DFT results

With r²SCAN+rVV10, we obtain for an InGaN₂(010) [wurtzite (10-10)]/AlGa₃N₄(010) [wurtzite (11-20)] stack a work of separation of 1.99 J/m², a shortest distance across of 1.54 Å and an interface dipole of 0.145 eV.
Calculations on an AlN(101̄0)/BaHBr(001) stack with r²SCAN+rVV10 yield a work of separation of 0.440 J/m², a shortest distance across of 2.57 Å and an interface dipole of 0.468 eV.
With r²SCAN+rVV10 with HSE06 band edges, we obtain for a RbPrSe₂(0001)/MoSe₂(0001) heterostructure (remark: 4f levels left out) a valence offset (film less substrate) of 1.05 eV and a conduction offset (film less substrate) of 2.17 eV.
With r²SCAN+rVV10 with HSE06 band edges, we obtain for a bilayer with Mo₀.₅W₀.₅Se₂ on top of PtSe₂ (remark: this method failed a lab check: barrier for holes) a hole barrier from the lower sheet into the upper of -0.380 eV.
With HSE06 with spin–orbit coupling, we obtain for MgS0.9375Se0.0625/Hg0.4375Zn0.5625S0.4375Se0.4375Te0.125 on InP(110) an electron barrier from the first layer into the second of -1.47 eV, a hole barrier from the first layer into the second of -1.36 eV, a calculated first layer's gap of 3.78 eV and a calculated second layer's gap of 0.949 eV.
With r²SCAN+rVV10, we obtain for Fm-3m Pt(111) on Fdd2 Sr3P4(010) a shortest distance across of 2.20 Å and an interface dipole of 2.88 eV.
With r²SCAN+rVV10, we obtain for P63/mmc Sc2O2S(0001) on I-42d AgInTe2(110) a work of separation of 0.213 J/m², a shortest distance across of 2.23 Å and an interface dipole of -0.409 eV.
Calculations on trigonal Mg₂ZnAs₂ (space group #156) with r²SCAN yield a density of 4.38 g/cm³, an energy above competing phases of 9 meV/atom and a cohesive energy of 2.73 eV/atom.